First-principles data

According to PET-OMat-S (machine-learned potential), Se-site As (As(Se)) (site 5 of 6) in TaW3S2Se6 (Pm) (substituted fraction x = 1/12) (remark: doubtful: it includes the strain energy of another functional's geometry) has a substitution energy of 1.10 eV. According to r²SCAN, Pt substituting for Ag in Ca2Ni3AgSb4 (P-4m2) (1 in 4) has a substitution energy of -1.03 eV. At the PET-OMAD-S (machine-learned potential) level, Sb substituting for S (site 2 of 3) in Cu3AsS4 (Pmn21) (1 in 16) shows a substitution energy of 1.38 eV. According to PBEsol, Ca-site Sr (Sr(Ca)) in CaPdBN (P4/nmm) (substituted fraction x = 1/16) has a substitution energy of 0.30 eV.